Computed values

Q: What does r2SCAN meta-GGA give for La₆AgAl₅ in Cmmm, no. 65?
A: The average volume of lanthanum atoms by Bader partitioning is 25.5 Å³, the average volume of silver atoms by Bader partitioning is 28.8 Å³ and the average volume of aluminum atoms by Bader partitioning is 30.8 Å³.

Q: What does r2SCAN meta-GGA give for BaRhPt₂Ga₄ in R-3m, no. 166?
A: The average volume of barium atoms by Bader partitioning is 28.5 Å³, the average volume of rhodium atoms by Bader partitioning is 15.9 Å³, the average volume of platinum atoms by Bader partitioning is 23.7 Å³ and the average volume of gallium atoms by Bader partitioning is 15.4 Å³.

Task: estimate the r2SCAN meta-GGA result for UGeS in P4/nmm, no. 129.
Answer: average volume of uranium atoms by Bader partitioning 19.9 Å³, average volume of germanium atoms by Bader partitioning 21.1 Å³ and average volume of sulfur atoms by Bader partitioning 22.4 Å³

Task: estimate the r2SCAN meta-GGA result for Ba₂MgZn₃In₄ in P-4m2, no. 115.
Answer: average volume of barium atoms by Bader partitioning 28.5 Å³, average volume of magnesium atoms by Bader partitioning 9.1 Å³, average volume of zinc atoms by Bader partitioning 22.9 Å³ and average volume of indium atoms by Bader partitioning 32.3 Å³

Q: What does r2SCAN meta-GGA give for Sr₅Pd₂Au in I4/mcm, no. 140?
A: The average volume of strontium atoms by Bader partitioning is 24.2 Å³, the average volume of palladium atoms by Bader partitioning is 38.4 Å³ and the average volume of gold atoms by Bader partitioning is 55.5 Å³.

Q: What does r2SCAN meta-GGA give for ordered Mn₃Ge₀.₅Si₀.₅ in P4/mmm, no. 123?
A: The average volume of manganese atoms by Bader partitioning is 11.5 Å³, the average volume of germanium atoms by Bader partitioning is 15.9 Å³ and the average volume of silicon atoms by Bader partitioning is 14.8 Å³.

Q: What does r2SCAN meta-GGA give for Na4MoO2N2 in P-1?
A: The average volume of sodium atoms by Bader partitioning is 9.2 Å³, the average volume of molybdenum atoms by Bader partitioning is 12.5 Å³, the average volume of oxygen atoms by Bader partitioning is 20.0 Å³ and the average volume of nitrogen atoms by Bader partitioning is 22.1 Å³.

Q: What does r2SCAN+rVV10 give for Fr2LaAgBr6 in Fm-3m?
A: The average volume of francium atoms by Bader partitioning is 46.1 Å³, the average volume of silver atoms by Bader partitioning is 19.2 Å³, the average volume of lanthanum atoms by Bader partitioning is 21.1 Å³ and the average volume of bromine atoms by Bader partitioning is 40.1 Å³.